Pb3S2Se [I4/mmm, tetragonal], +1.5% uniaxial strain along [001]; r2SCAN meta-GGA; theoretical minimum direct band gap 0.660 eV
BrPZn2 [P3m1, trigonal]; rev-vdW-DF2; mass per unit volume 4.176 g/cc; mean NN distance 2.379 Å; length of lattice vector a 4.008 Å; lattice parameter c 6.906 Å; average first-shell bond length around the Zn site 2.306 Å
Cr2CuO3 [C2/m, monoclinic]; r2SCAN meta-GGA; net magnetization 0.16 μB per atom
CdCu2Zr [Fm-3m, cubic]; DFT (PBE); average volume per atom 16.4 Å³/atom